DFT results

Compound  Symmetry  System  Method  Remark  Result
CsSc2Cl7  P21/m  -  r2SCAN+rVV10  -  net spin moment 0.00 Bohr magnetons per atom
Mn6RhPt  P4/mmm  (100) surface  DFT-r2SCAN  -  surface energy per unit area 1.98 J m-2
Mg2NbN3  C2/c  -  DFT-HSE06  -  calculated band gap 2.31 eV
Hg4Se3S  Pmn21, No. 31  -  r2SCAN+rVV10  -  volume per atom 28.1 Å^3/atom
PuTl7  Fm-3m, No. 225  -  DFT-r2SCAN  the magnetic order is undecided  highest magnetic moment on any atom 5.48 μB; Js 0.29 T; magnitude of the spin polarization at the Fermi level 38 %; energy advantage of parallel spin alignment over the best alternative arrangement 1 meV per magnetic atom
LiSbTeO6  P-31c  -  DFT-r2SCAN  -  volume per atom 12.2 Å^3/atom
PbTi2O5  Pmmn, No. 59  -  r2SCAN+U  -  volume per atom 13.7 Å^3/atom
ScSbTe3  Pnma, No. 62  -  DFT-r2SCAN  -  rigidity modulus 12 GPa; elastic modulus 30 GPa